BiSb3Te6 [Cm, monoclinic], ultrathin sheet, 1 layer | SevenNet-0+D3(BJ) (machine-learned potential) | cleavage energy Ecl 0.43 J/m^2
3R-tantalum(IV) sulfide, ultrathin sheet, 3 layers | r2SCAN | electronic DOS in a window of about ±0.2 eV centered on the Fermi energy 0.714 states/eV per atom